β-Si<sub>3</sub>N<sub>4</sub>(0001) termination carrying 6.0 NH<sub>2</sub> + 6.0 NH per nm², N atom (in Cl2H3N2Si; bonded to 2 H and N; accepting an H bond from N, donating an H bond to N) of the adsorbed product of the step N-SiCl3* + N2H4 → N-SiCl2(NHNH2)* + HCl (earlier: SiCl4 binds at N-H and loses Cl as HCl), coverage 0.67 per nm² / PBEsol ΔSCF on r²SCAN+rVV10 geometries (remark: not checked against measurements; the product may have lower forms) / N 1s core-level shift with respect to N bound to 2 H and another N in gaseous N<sub>2</sub>H<sub>4</sub>: -1.55 eV
GaN(0001) with 75% OH and 25% H<sub>2</sub>O on the top-layer Ga sites, N atom (in C6H8N, which has no bond to the surface; bonded to 3 H and C; donating 3 H bonds to O) of reacted aniline (turned into C6H8N (with H from the slab, with no bond to the surface)), coverage 0.95 per nm² / r²SCAN ΔSCF on r²SCAN+rVV10 geometries (remark: not checked against measurements; the slab has an unscreened polarization field; the surface is metastable, as it has a lower form; other products may be lower) / N 1s core-level shift with respect to N bound to 2 H and C in gaseous aniline: 0.22 eV / initial-state part of the N 1s shift (relative to N bonded to 2 H and C in gaseous aniline): 1.54 eV / final-state (screening) part of the N 1s shift (relative to N bonded to 2 H and C in gaseous aniline): -1.32 eV
am-HfO<sub>2</sub> with a surface OH concentration of 6.7 per nm², N atom (bonded to 2 C and Si, and to Hf of the surface) of intact adsorbed SiH3(NEt2), coverage 0.84 per nm² / HSE06 ΔSCF on r²SCAN+rVV10 geometries (remark: not checked against measurements; one small patch, and a learned potential made the glass) / core-level N 1s binding-energy shift (relative to N bonded to 2 C and Si in gaseous SiH3(NEt2)): -0.37 eV
hydroxylated monoclinic ZrO<sub>2</sub> (-111) facet with 4.5 μ-OH groups per nm², N atom (bonded to 2 C and Zr; one of 2 alike) of intact adsorbed Zr(NMe2)4, coverage 0.75 per nm² / HSE06 ΔSCF on r²SCAN+rVV10 geometries (remark: not checked against measurements; a bond of the surface opens) / N 1s core-level shift relative to N bonded to 2 C and Zr in gas-phase Zr(NMe2)4: -0.60 eV